Calculated properties

With rev-vdW-DF2, we obtain for the reaction RhCp(CO)2* + H* → Rh(CO)2* + CpH* on Al/Rh-terminated RhAl(110) (remark: the saddle has no imaginary mode on a rigid slab; the saddle is only one stage's, and another may be higher; the barrier may be too low, as DFT didn't follow the whole path; DFT didn't follow the whole path) a Rh-C distance in the transition state (breaking bond) of 3.48 Å, a C-H distance in the transition state (forming bond) of 1.13 Å, a net Bader charge on the adsorbate in the transition state of -1.07 e and a zero-point correction to the forward barrier of 0.08 eV.

With ωB97M-V//ωB97X-D3(BJ), we obtain for the gas-phase dissociation SiMe3(OCH2CF3)⁺ → SiMe3 + OCH2CF3⁺ (rearranged) (remark: not checked against measurements) a dissociation energy at 0 K of 3.59 eV.

With r2SCAN-D4//ωB97X-D3(BJ), we obtain for the appearance of F⁺ from gaseous SeF5 under electron impact (co-products: SeF4 + 2 e⁻) (remark: not checked against measurements) a thermochemical threshold energy at 0 K of 19.06 eV.

With RPBE//rev-vdW-DF2, we obtain for the reaction Cu(cod)* → Cu(cyclo[CCH2CH2CHCHCH2CH2CH])* + H* on Al-terminated θ-CuAl2(001) (cod: 1,5-cyclooctadiene) an activation barrier from the adsorbed reactant of 1.21 eV.

Calculations on the aqueous cleavage of the Hf-O bond of Hf(OH)3-OY(OH)2(H2O) (a cluster model of doped or mixed HfO2) by F⁻ (3 additional explicit water molecules, 1 M etchant, pathway in which the metal first binds the incoming group) with ωB97M-V/SMD//B3LYP-D4 (remark: this method missed its lab check; includes the metal's uptake of water; the metal may hold too few waters; forms with a further bridge, which can be much lower, were left out) yield an electronic energy of the reactant complex relative to the separated reactants of -149.0 kJ/mol, an electronic energy of the first transition state relative to the separated reactants (Hf-F forms) of -128.3 kJ/mol, an electronic energy of the intermediate relative to the separated reactants (with the bond whole and a new group other than water on the metal) of -198.4 kJ/mol, an electronic energy of the second transition state relative to the separated reactants (Hf-O breaks) of -139.7 kJ/mol and an electronic energy of the product complex relative to the separated reactants of -142.0 kJ/mol.

Calculations on a zinc–oxygen divacancy (V_Zn–V_O) in InGaZnO4 (IGZO) (space group P2/m) (ordered-cation model, ground-state structure for each q) with DD-r2SCAN (remark: the supercell may bias an open shell's anisotropy; not checked against measurements) yield a lowest principal value of the elastic dipole (positive if it expands the crystal) (charge +1, Fermi level at the valence band top) of -2.1 eV, a middle principal value of the elastic dipole (positive if it expands the crystal) (charge +1, Fermi level at the valence band top) of 2.0 eV and a highest principal value of the elastic dipole (positive if it expands the crystal) (charge +1, Fermi level at the valence band top) of 7.7 eV.

Calculations on InAs (F-43m) with Ge on 3.12% of the As sites (5.6×10²⁰ cm⁻³) (periodic array of neutral dopants, at the undoped r2SCAN+rVV10 lattice, no spin-orbit coupling) with LAK on r2SCAN geometries (remark: not checked against measurements) yield a number of free holes per dopant of 1.

With r2SCAN meta-GGA, we obtain for an O atom (bonded to 3 Ga; 3.29 Å from the defect) at an O vacancy (charge +2; the missing O was bonded to 2 Ga; nearest metals Ga at 2.4 Å, Ga at 2.7 Å, Ga at 3.0 Å, Ga at 3.3 Å and Ga at 3.5 Å) in Ga2O3 in the amorphous phase (remark: such values missed their lab check; a learned potential made the glass) a quadrupole coupling C_Q of ¹⁷O of 5.79 MHz and a field-gradient asymmetry η of 0.26.